Calculated properties

According to r2SCAN, YCuGeSe3 (space group Cmcm) has a field gradient Vzz (Y) of -1.82 ×10²¹ V/m², a field gradient's asymmetry (Y) of 0.17, a field gradient Vzz (Cu) of 1.14 ×10²¹ V/m², a field gradient's asymmetry (Cu) of 0.13, a quadrupole coupling size (Cu) of 6.07 MHz and a highest NQR line (Cu) of 3.04 MHz.

At the r²SCAN+U shifted to the HSE06 gap level, Cd2CoO4 (space group P21/c) shows a refractive index at long wavelengths of 2.62, an electronic permittivity of 6.87, a refractive index at 589 nm of 3.03, a birefringence at long wavelengths of 0.107, a birefringence at 589 nm of 0.150 and an onset of direct absorption at 1 per μm of 2.28 eV.

At the r²SCAN+rVV10 level, Ba2Al (space group I4/mmm) shows a mean Bader charge (Ba) of 0.82 e and a mean Bader charge (Al) of -1.65 e.

At the r2SCAN level, ZnAs2O4 (space group P42/mbc) shows a nearest neighbours (As–O) of 1.74 Å and a nearest neighbours (Zn–O) of 2.02 Å.

At the r2SCAN level, RuPdP (space group F-43m) shows an energy of formation of -0.52 eV per atom.

According to r2SCAN, Nb3Fe8Al (space group R3m) has a states at the Fermi level of 0.74 per eV per atom.

According to r²SCAN+rVV10, CaPdBi3 (space group Amm2) has a states at the Fermi level of 0.41 per eV per atom.

At the r2SCAN level, RhZn8 (space group I4/mmm) (remark: metallic, and in good metals electrons carry most of the heat) shows a bulk over shear modulus of 3.26, a longitudinal sound speed of 4.41 km/s, a transverse sound speed of 2.06 km/s, a mean sound speed of 2.32 km/s, a Debye temperature of 288 K and a minimum lattice thermal conductivity of 0.83 W/(m K).

At the r2SCAN level, Ta6Nb5Rh (space group Immm) shows a permittivity at 633 nm (ε1) of -7.2 and a permittivity at 633 nm (ε2) of 21.

According to r²SCAN+rVV10, K3SrIn3I8 (space group R-3m) has a nearest neighbours (Sr–I) of 3.29 Å, a nearest neighbours (In–I) of 3.47 Å and a nearest neighbours (K–I) of 3.48 Å.

At the r2SCAN level, TcOs (space group P-6m2) shows a states at Fermi level with spin-orbit coupling of 0.70 per eV per atom.

At the r²SCAN+rVV10 level, Cs3NaAg2Bi2 (space group Pm) shows an electron density of states mass of 0.28 m_e, an effective density of conduction states at 300 K of 3.7e+18 per cm³, a distance to the next conduction band of 0.28 eV, a hole mass of 3.8 m_e, a hole density of states mass of 9.5 m_e and an effective density of valence states at 300 K of 7.4e+20 per cm³.